First-principles data

Formula & Symmetry & System & Functional & Remark & Result \\
\hline
BeSe & P63/mmc & at 6 GPa & GLLB-SC & - & hole effective mass (harmonic mean over directions) 0.403 mₑ \\
Cr2FeGaN & P4/mmm & -1.2% biaxial strain in the (001) plane & LDA & - & average volume per atom 10 Å³ per atom \\
Sr4Ni3P & Pmm2, #25 & lattice fixed to that of Sr4Pt3P & r²SCAN & - & compression modulus 28 GPa \\
InAl7As7Sb & Cm, #8 & - & mBJ & - & calculated minimum vertical band gap 1.845 eV \\
Hf4NbCN4 & R3m, #160 & lattice fixed to that of Ti4NbCN4 & BEEF-vdW & - & density of electronic states g(E) within roughly 0.2 eV on either side of the Fermi level 0.260 states/eV per atom \\
FePdNi & I4mm, #107 & - & r2SCAN+rVV10 & - & total magnetic moment per atom 1.4 μB per atom \\
GeH3F2NOS & P-1, #2 & under 0.5 GPa pressure & rVV10 & - & CBM effective mass 1.03 mₑ \\
Zr2Pd2InBi & I-42d & - & DD-r2SCANH & - & calculated minimum vertical band gap 0.636 eV \\
MgNbVO6 & Cm & - & r²SCAN & - & enthalpy of formation -2.8 eV atom⁻¹ \\
CrW3C2N2 & P-6m2, #187 & - & MACE-MPA-0 (machine-learned potential) & without LO-TO splitting & highest-frequency Γ mode without LO–TO splitting 698 cm^-1 \\
CeCu2Si2 & I4/mmm, #139 & under 4 GPa pressure & r²SCAN & - & lowest ω_opt(Γ) (< 0 if imaginary) 94.60 cm^-1 \\
Ca2NiN2 & C2/m, #12 & -1% axial strain in the [010] direction & PBEsol+DMFT & - & largest paramagnetic-state d-shell local moment at long times 0.060 Bohr magnetons; instantaneous d-shell moment (maximum over sites) 1.042 Bohr magnetons \\
ordered ZnS0.75Se0.25 & P-4m2, #115 & - & B3PW91 & - & calculated minimum vertical band gap 3.358 eV \\
CoPtV2Si4 & Pm, #6 & - & vdW-DF-cx & doubtful: it includes the strain energy of another functional's geometry & enthalpy of formation -0.4 eV atom⁻¹ \\
HfNi4Li & F-43m & - & HISS+SOC & - & calculated VBM–CBM gap 0.0 eV \\
ordered SnS0.2Se0.8 & C2/m, #12 & under 3 GPa pressure & r²SCAN & - & average volume per atom 25 Å³ per atom \\
C7H5IO2 & P21 & - & LDA & doubtful: it includes the strain energy of another functional's geometry & enthalpy of formation -0.2 eV atom⁻¹ \\
NaCaTlSi & F-43m & - & PET-OMat-S (machine-learned potential) & - & lowest ω_opt(Γ) (< 0 if imaginary) 33.42 cm^-1 \\
Hf2NbMo3 & R-3m, #166 & - & GGA-PBEsol & - & elastic stiffness constant C33 294.4 GPa; elastic stiffness constant C44 62.40 GPa; Voigt-Reuss-Hill Poisson ratio ν_VRH 0.342; speed of sound (longitudinal, polycrystalline) 5.030 km/s; polycrystalline shear wave velocity 2.466 km/s; Debye temperature derived from elastic moduli 314.9 K \\
Ag4Cu3Al & I4/mmm, #139 & - & EAM (force field) & - & elastic stiffness constant C44 57.15 GPa; Voigt-Reuss-Hill Poisson ratio ν_VRH 0.356; speed of sound (longitudinal, polycrystalline) 4.382 km/s; polycrystalline shear wave velocity 2.070 km/s; Debye temperature derived from elastic moduli 279.0 K \\
Pu2O2Te & P-3m1 & - & TASK & doubtful & density of electronic states g(E) within roughly 0.2 eV on either side of the Fermi level 1.378 states/eV per atom; near-E_F spin polarization 100 % \\
Fe2Al3 & I4/mmm, #139 & - & RPA@r2SCAN & - & enthalpy of formation -0.3 eV atom⁻¹ \\
LiEuBi & P6_3/mmc, #194 & lattice fixed to that of LiBaBi & GGA-PBEsol & - & total magnetic moment per atom 2.3 μB per atom \\
ZnSnP14 & Pnma, #62 & +3% [010] uniaxial strain, lateral dimensions fixed & GGA-PBEsol & without LO-TO splitting & highest-frequency Γ mode without LO–TO splitting 454 cm^-1 \\